First-principles data

* OsAl [Pm-3m], bound He–vacancy pair, with the vacancy on the Os site,, He next to 8 Al and 6 Os: PBEsol on rescaled r2SCAN geometries (remark: not checked against measurements) ZPE-uncorrected E_bind(He_i–vacancy) with attraction taken as positive 3.40 eV, vacancy trap binding energy for the helium interstitial (attraction positive, r2SCAN ZPVE included) 3.41 eV
* Ti2AlC [P63/mmc], He trapped at a vacancy of C, He next to 3 Ti: DFT-r2SCAN (remark: not checked against measurements) ZPE-uncorrected E_bind(He_i–vacancy) with attraction taken as positive 0.17 eV, E_bind(He_i–vacancy) incl. ZPE (attraction positive) 0.15 eV
* IrSi [Pnma], He trapped at a vacancy of Ir, He next to 6 Si and 4 Ir: RPBE on rescaled r2SCAN geometries (remark: not checked against measurements) ZPE-uncorrected E_bind(He_i–vacancy) with attraction taken as positive 1.83 eV, vacancy trap binding energy for the helium interstitial (attraction positive, r2SCAN ZPVE included) 1.88 eV
* TaC [Fm-3m], bound He–vacancy pair, with the vacancy on the C site,, He next to 3 Ta and 3 C: RPBE on rescaled r2SCAN geometries (remark: not checked against measurements) ZPE-uncorrected E_bind(He_i–vacancy) with attraction taken as positive 2.06 eV, vacancy trap binding energy for the helium interstitial (attraction positive, r2SCAN ZPVE included) 2.11 eV
* NiAl [Pm-3m], bound He–vacancy pair, with the vacancy on the Ni site,, He next to 8 Al and 6 Ni: RPBE on rescaled r2SCAN geometries (remark: not checked against measurements) ZPE-uncorrected E_bind(He_i–vacancy) with attraction taken as positive 2.92 eV, vacancy trap binding energy for the helium interstitial (attraction positive, r2SCAN ZPVE included) 2.92 eV